Computed values

## (1 0 0)-oriented Ti2RuB2 surface in P4/mbm, 5.8 Å thick film
DFT (PBEsol) results
electron work function: 3.91 eV

## In5NP2Sb2 in R3m, (11-20) surface, 6.3 Å film
rev-vdW-DF2 results
remark: doubtful: the cells may differ in a second way, such as a distortion that only some of them made, so their differences needn't come from the stated change
theoretical electronic band gap: 0.51 eV

## ordered Sn0.25Si0.25Ge0.5 in P-4m2, P(Ge) (next to 4 Si), 1/16 substitution
hybrid DFT (HSE06) results
theoretical max. energy gap near EF: 0.206 eV
theoretical gap between the highest occupied and lowest unoccupied levels: 0.000 eV

## Mo4S4Se3Te in Cm, neutral Te interstitial, 24-atom cell
HSE06+D3(BJ) results
theoretical max. energy gap near EF: 0.290 eV
theoretical gap between the highest occupied and lowest unoccupied levels: 0.290 eV

## CeMnNi4 in F-43m, La(Ce), 1/4 substitution
DFT (r2SCAN) results
density of states within about 0.4 eV of the Fermi energy: 0.803 states/eV per atom
degree of spin polarisation around EF: -49.49 %
total magnetic moment per cell: 20.62 μ_B
maximum site-projected spin moment: 4.087 μ_B

## Au4ZnGe in Fddd, neutral Ge vacancy, 36-atom cell
hybrid DFT (HSE06) results
density of states within about 0.4 eV of the Fermi energy: 0.297 states/eV per atom

## Sc5Pt4Ga in P4/mmm, Al(Ga), 1/4 substitution
DFT (r2SCAN) results
ΔE_sub: 0.26 eV

## (1 0 0)-oriented CaPdBN surface in P4/nmm, 9.3 Å thick film
hybrid DFT (HSE06) results
valence band maximum below the vacuum level: 3.11 eV

## YbZnSn, (11-20) film, about 9 Å thick, with In for the outermost Sn
DFT (PBEsol) results
remark: doubtful
density of states within about 0.2 eV of the Fermi energy: 1.780 states/eV per atom

## bcc chromium, Cu(Cr), 1/32 substitution
DFT (r2SCAN) results
ΔE_sub: 1.31 eV

## beta-tungsten diphosphide
r2SCAN+SOC results
density of states within about 0.4 eV of the Fermi energy: 0.173 states/eV per atom

## pyrite-type palladium pernitride, Na(Pd), 1/8 substitution
DFT (r2SCAN) results
remark: doubtful
relative change in volume per atom: 4.245 %

## TaMoAs2 in P-3m1, Nb(Mo), 1/9 substitution
BLYP results
density of states within about 0.4 eV of the Fermi energy: 0.457 states/eV per atom

## (0 0 1)-oriented Mg5Au6Ga surface in Immm, 6.9 Å thick film
DFT (r2SCAN) results
density of states within about 0.2 eV of the Fermi energy: 0.333 states/eV per atom

## IrPtSi in F-43m
PET-OMAD-S (machine-learned potential) results
lowest optical phonon frequency at Γ (imaginary shown as negative): 185.6 cm-1

## (11-20)-oriented Mn2AuC surface in R-3m, 4.3 Å thick film
hybrid DFT (HSE06) results
density of states within about 0.2 eV of the Fermi energy: 0.191 states/eV per atom
degree of spin polarisation around EF: -18.84 %
maximum site-projected spin moment: 3.405 μ_B

## B2 iron monosilicide, In(Si), 1/16 substitution
hybrid DFT (HSE06) results
density of states within about 0.4 eV of the Fermi energy: 0.070 states/eV per atom

## InGaWO6 in P-421m, (100) surface, 7.0 Å film
hybrid DFT (HSE06) results
remark: doubtful: the cells may differ in a second way, such as a distortion that only some of them made, so their differences needn't come from the stated change
E_vac − E_CBM: 4.72 eV

## NaCN4H3O in Pmma, 2D form, 1L nanosheet
MS1 results
effective mass of electrons: 1.13 m_0

## Hg3Zn5FeSe9 in P31m, middle impurity pair
MS-PBEl results
theoretical gap between the highest occupied and lowest unoccupied levels: 0.000 eV

## (1 1 0)-oriented NaSnF2Cl surface in P2_1/m, 10.0 Å thick film
vdW-DF3-opt2 results
remark: doubtful: it includes the strain energy of another functional's geometry
surface formation energy: 0.39 J m-2

## Cs2LiTlCl6 in Fm-3m, V(Cl)^{×}, 30-atom supercell, elemental reference states
DFT (PBEsol) results
ΔEf: 1.57 eV

## GaAl2As3 in P3m1
DFT (r2SCAN) results
lattice parameter a: 4.014 angstrom
unit-cell parameter c: 9.819 angstrom

## (1 1 0)-oriented Fe3Co2 surface in P4/mmm, 7.9 Å thick film
r2SCAN+rVV10 results
density of states within about 0.2 eV of the Fermi energy: 0.514 states/eV per atom
degree of spin polarisation around EF: -50.92 %
maximum site-projected spin moment: 3.147 μ_B

## Cd7S3SeTe3 in R3m, V(Te)^{×} (site 3 of 3), calculated in a cell of 42 atoms
HSE12 results
theoretical max. energy gap near EF: 1.230 eV
theoretical gap between the highest occupied and lowest unoccupied levels: 1.230 eV

## K2CdSnS4 in C2, (100) surface, 17.7 Å film
DFT (PBEsol) results
valence band maximum below the vacuum level: 5.79 eV

## HfTi2Fe3Ir2RhGa3 in Cm
DFT (PBEsol) results
theoretical electronic band gap: 0.00 eV

## Sr3Al2As4 in C2/m
DFT (r2SCAN) results
heat of formation: -1.11 eV atom⁻¹

## ordered In0.2Ga0.8As in I-4m2, V(As)^{×} (site 2 of 3), 30-atom supercell, elemental reference states
PET-OMAD-S (machine-learned potential) results
ΔEf: 2.78 eV

## Ti4RuAlN2 in P-6m2
PET-OMAD-S (machine-learned potential) results
elastic stiffness constant C44: 35.57 GPa
Poisson's ratio (Voigt–Reuss–Hill average): 0.330

## (0 0 1)-oriented Ca4Sn2N surface in I4_1/amd, 7.2 Å thick film
DFT (PBEsol) results
electron work function: 3.28 eV

## ScPt2In, film with its surfaces parallel to the (110) planes, ~9 Å thick, outermost In replaced by Al
DFT (r2SCAN) results
electron work function: 4.15 eV